- dissociation of adsorbed O₃ into adsorbed O₂ and O on O-precovered Ru(0001) (9.8 O atoms per nm²), simulation cell of 1.02 nm² in the surface plane: r2SCAN+rVV10//rev-vdW-DF2 (remark: the same calculation in rev-vdW-DF2 missed its lab check on clean surfaces' barriers; no saddle was found on the path) energy of the highest point on the proposed reaction path with respect to the isolated adsorbed products 2.31 eV, maximum energy along the proposed reaction path, relative to the gas-phase reactant -3.03 eV
- decomposition of Si₂H₆* into SiH₃SiH₂* and H* over Si-terminated C54 TiSi₂(111) with CH₃CH(CH₃)O preadsorbed at 4.4 × 10¹⁴ cm⁻², simulation cell of 1.36 nm² in the surface plane: RPBE//rev-vdW-DF2 (remark: the surface itself rearranges; the layer rearranges into a higher form than its reference, and a lower one may exist; an adsorbed state may be short-lived; the layer has a lower arrangement that the search missed; counts from the reactant's rearranged layer; the top may be too high, as its layer is in a higher form than the reactant's; the search may have missed a lower arrangement of the layer; the barrier may be far too high, as the top wasn't joined to the reactant; no saddle, as the path falls straight to the products; further bonds break past the saddle) energy of the highest point on the proposed reaction path with respect to the isolated adsorbed products 0.22 eV
- reaction CuCl* → Cu* + Cl* on Al-terminated θ-CuAl2(001) precovered with 21.9 Cu per nm², simulation cell of 1.46 nm² in the surface plane: r2SCAN+rVV10//rev-vdW-DF2 (remark: the same calculation in rev-vdW-DF2 missed its lab check on clean surfaces' barriers; the surface itself rearranges; the layer rearranges into a lower form than its reference; the layer has a lower arrangement that the search missed; the layer is metastable; no saddle was found on the path; a reactant or product has no intact minimum; the top lies below the separated reactants or products) energy of the highest point on the proposed reaction path with respect to the isolated adsorbed products -0.40 eV
- reaction O2* → 2 O* on Al-terminated RuAl(100) precovered with 16.7 O per nm², simulation cell of 1.07 nm² in the surface plane: RPBE//rev-vdW-DF2 (remark: the surface itself rearranges; the layer rearranges into a lower form than its reference; the layer has a lower arrangement that the search missed; the barrier may be too high, as the path starts above the reactants' lowest state; counts from the reactant's rearranged layer; the top may be too high, as its layer is in a higher form than the reactant's; no saddle was found on the path) energy of the highest point on the proposed reaction path with respect to the isolated adsorbed products 8.73 eV
- the reaction Mo((CH3)3CN)* → Mo* + (CH3)3CN* on Mo(110) precovered with 10.7 O per nm², 1.12 nm² cell: RPBE//rev-vdW-DF2 (remark: the layer has a lower arrangement that the search missed; the layer rearranges into a higher form than its reference, and a lower one may exist; no saddle, and the path may rise further) energy of the highest point on the proposed reaction path with respect to the isolated adsorbed products 1.03 eV